At the PBEsol level, AgIn3P2Te2 [P-4m2] shows a C44 of 24.93 GPa, an isotropic Poisson ratio (VRH) of 0.337, a longitudinal sound speed in the polycrystalline material of 3.829 km s⁻¹, a speed of sound (shear waves, polycrystal) of 1.897 km s⁻¹ and a Debye characteristic temperature from elastic data of 206.3 K. At the HISS level, AgAlLaY [F-43m] shows a C44 of 38.77 GPa, an isotropic Poisson ratio (VRH) of 0.279, a longitudinal sound speed in the polycrystalline material of 4.222 km s⁻¹, a speed of sound (shear waves, polycrystal) of 2.336 km s⁻¹ and a Debye characteristic temperature from elastic data of 259.5 K. According to PET-MAD-S 1.6 (machine-learned potential), HfZrCu [I4mm] has a C44 of 68.74 GPa, an isotropic Poisson ratio (VRH) of 0.304, a longitudinal sound speed in the polycrystalline material of 4.135 km s⁻¹, a speed of sound (shear waves, polycrystal) of 2.195 km s⁻¹ and a Debye characteristic temperature from elastic data of 274.2 K. According to SevenNet-l3i5 (machine-learned potential), B2CaRu3 [P6/mmm] has a C44 of 106.1 GPa, an isotropic Poisson ratio (VRH) of 0.341, a longitudinal sound speed in the polycrystalline material of 6.557 km s⁻¹, a speed of sound (shear waves, polycrystal) of 3.225 km s⁻¹ and a Debye characteristic temperature from elastic data of 453.9 K. At the PET-OMat-S (machine-learned potential) level, PtRhTaZn [I-4m2] shows a C44 of 90.05 GPa and an isotropic Poisson ratio (VRH) of 0.340. At the MACE-MPA-0 (machine-learned potential) level, BHf2Se [R3m] shows a C44 of 102.7 GPa, an isotropic Poisson ratio (VRH) of 0.254, a longitudinal sound speed in the polycrystalline material of 5.226 km s⁻¹, a speed of sound (shear waves, polycrystal) of 3.000 km s⁻¹ and a Debye characteristic temperature from elastic data of 386.0 K. At the PET-OMAD-S (machine-learned potential) level, AgAl3Ca3Sn2 [P-62m] shows a C44 of 45.23 GPa, an isotropic Poisson ratio (VRH) of 0.229, a longitudinal sound speed in the polycrystalline material of 4.760 km s⁻¹, a speed of sound (shear waves, polycrystal) of 2.822 km s⁻¹ and a Debye characteristic temperature from elastic data of 328.3 K. At the PBEsol level, AgAlZr2 [I4/mmm] shows a C44 of 78.70 GPa, a direction-averaged Drude plasma frequency of 5.109 eV, a bare in-plane plasma frequency ω_p,ab of 5.551 eV, an unscreened plasma frequency along c of 4.086 eV, a bulk resistivity × MFP, directional mean of 9.167 10⁻¹⁶ Ω m² and a basal-plane ρλ of 7.688 10⁻¹⁶ Ω m². At the SevenNet-0 (machine-learned potential) level, BiO6SbZn2 [R-3] shows a C44 of 44.57 GPa, an isotropic Poisson ratio (VRH) of 0.351, a longitudinal sound speed in the polycrystalline material of 5.206 km s⁻¹, a speed of sound (shear waves, polycrystal) of 2.496 km s⁻¹ and a Debye characteristic temperature from elastic data of 350.9 K. At the SevenNet-l3i5 (machine-learned potential) level, NaRb2TeF [P4/mmm] shows a C44 of 16.76 GPa, an isotropic Poisson ratio (VRH) of 0.306, a longitudinal sound speed in the polycrystalline material of 3.101 km s⁻¹, a speed of sound (shear waves, polycrystal) of 1.640 km s⁻¹ and a Debye characteristic temperature from elastic data of 173.9 K. At the MACE-MPA-0 (machine-learned potential) level, Ge2Ni2Zr [I4/mmm] shows a C44 of 70.98 GPa, an isotropic Poisson ratio (VRH) of 0.333, a longitudinal sound speed in the polycrystalline material of 5.377 km s⁻¹, a speed of sound (shear waves, polycrystal) of 2.689 km s⁻¹ and a Debye characteristic temperature from elastic data of 365.9 K. At the PET-OMAD-S (machine-learned potential) level, Be3Mg2S2Se3 [R3m] shows a C44 of 15.88 GPa, an isotropic Poisson ratio (VRH) of 0.321, a longitudinal sound speed in the polycrystalline material of 5.543 km s⁻¹, a speed of sound (shear waves, polycrystal) of 2.845 km s⁻¹ and a Debye characteristic temperature from elastic data of 355.2 K.